First-principles data

Formula & Case & Method & Remark & Thermochemical threshold energy at 0 K [eV] \\
\hline
the gas-phase dissociative ionization e⁻ + Si(NC4H8) → Si + NC4H8⁺ (rearranged) + 2 e⁻ & ligand: pyrrolidino & PBE0-D3(BJ)//ωB97X-D3(BJ) & not checked against measurements & 9.09 \\
gas-phase ion-pair formation e⁻ + InCl3(NCMe) → InCl3⁻ + MeCN⁺ + e⁻ & NCMe: acetonitrile & ωB97M-V//ωB97X-D3(BJ) & not checked against measurements & 10.38 \\
the gas-phase dissociative electron attachment e⁻ + Mo(NH2)4 → Mo(NH2)3 + NH2⁻ & - & r²SCAN-D4//ωB97X-D3(BJ) & not checked against measurements & 2.28 \\
gas-phase ion-pair formation e⁻ + HfEtCl3 → HfEtCl2⁺ (rearranged) + Cl⁻ + e⁻ & - & r²SCAN-D4//ωB97X-D3(BJ) & not checked against measurements & 8.59 \\
gas-phase dissociative ionization e⁻ + Ga(allyl)2 → Ga(allyl) + allyl⁺ + 2 e⁻ & - & ωB97M-V//ωB97X-D3(BJ) & not checked against measurements & 8.56 \\
gas-phase dissociative electron attachment e⁻ + ZnCl(NMe2) → Zn(NMe2) + Cl⁻ & - & r²SCAN-D4//ωB97X-D3(BJ) & not checked against measurements & 0.96 \\
the gas-phase dissociative ionization e⁻ + GaH2I → GaHI + H⁺ + 2 e⁻ & - & PBE0-D3(BJ)//ωB97X-D3(BJ) & not checked against measurements & 16.74 \\
gas-phase DI channel e⁻ + RuO₂F₂ → 2e⁻ + RuO₂F⁺ + F & - & CCSD(T)//ωB97X-D3(BJ) & not checked against measurements; some of this molecule's thresholds have a large triples correction; a ground state's spin is unsure; spin-contaminated & 14.10 \\
gas-phase ion-pair formation e⁻ + ZrCl3(Me-amd) → ZrCl3⁺ + Me-amd⁻ + e⁻ & Me-amd: N,N'-dimethylacetamidinato & PBE0-D3(BJ)//ωB97X-D3(BJ) & not checked against measurements & 10.88 \\
gas-phase dissociative ionization e⁻ + InHMe2 → InHMe⁺ + CH3 + 2 e⁻ & - & r²SCAN-D4//ωB97X-D3(BJ) & not checked against measurements & 8.76 \\
gas-phase DI channel e⁻ + W(O)H → 2e⁻ + WH⁺ + O & - & B2GP-PLYP-D3(BJ)//ωB97X-D3(BJ) & not checked against measurements & 15.27 \\
the gas-phase dissociative electron attachment e⁻ + EtSH → C2H5 + SH⁻ & parent molecule: ethanethiol & CCSD(T)//ωB97X-D3(BJ) & not checked against measurements & 0.85 \\
W(CO)₃⁻ + C₆H₆ channel of dissociative attachment to W(C₆H₆)(CO)₃ in the gas phase & - & PBE0-D3(BJ)//ωB97X-D3(BJ) & not checked against measurements & 1.47 \\
polar dissociation of an isolated LaCl₂Br molecule to LaClBr⁺ and Cl⁻ by electron impact & - & ωB97M-V//ωB97X-D3(BJ) & not checked against measurements & 7.69 \\
polar dissociation of an isolated GaCl₂(OH) molecule to GaCl(OH)⁺ and Cl⁻ by electron impact & - & ωB97M-V//ωB97X-D3(BJ) & not checked against measurements & 8.56 \\
polar dissociation of an isolated (CF₃)₂CO molecule to CF₃C(O)CF₂⁺ and F⁻ by electron impact & parent molecule: hexafluoroacetone & ωB97M-V//ωB97X-D3(BJ) & not checked against measurements & 10.87 \\
gas-phase dissociative ionization e⁻ + YCl3(NHMe2) → YCl3 + HNMe2⁺ + 2 e⁻ & - & r²SCAN-D4//ωB97X-D3(BJ) & not checked against measurements & 9.60 \\
polar dissociation of an isolated HfClBr₃ molecule to HfBr₃⁺ and Cl⁻ by electron impact & - & PBE0-D3(BJ)//ωB97X-D3(BJ) & not checked against measurements & 9.20 \\
gas-phase dissociative ionization e⁻ + GeH2Me2 → GeH2Me + CH3⁺ + 2 e⁻ & - & ωB97M-V//ωB97X-D3(BJ) & not checked against measurements & 13.09 \\
polar dissociation of an isolated NiHCl molecule to NiH⁺ and Cl⁻ by electron impact & - & ωB97M-V//ωB97X-D3(BJ) & not checked against measurements & 8.38 \\
the gas-phase dissociative electron attachment e⁻ + In(PH3) → In⁻ + PH3 & - & PBE0-D3(BJ)//ωB97X-D3(BJ) & not checked against measurements; an atom's spin-orbit lowering may be too small & -0.21 \\
the gas-phase dissociative electron attachment e⁻ + WO(NMe2)2 → WO(NMe2)⁻ + NMe2 & - & r²SCAN-D4//ωB97X-D3(BJ) & not checked against measurements; a ground state's spin is unsure & 3.12 \\
gas-phase DI channel e⁻ + PbH₂ → 2e⁻ + PbH⁺ + H & - & r²SCAN-D4//ωB97X-D3(BJ) & not checked against measurements & 9.51 \\
polar dissociation of an isolated NiBr(NH₂) molecule to Ni(NH₂)⁺ and Br⁻ by electron impact & - & ωB97M-V//ωB97X-D3(BJ) & not checked against measurements & 7.90 \\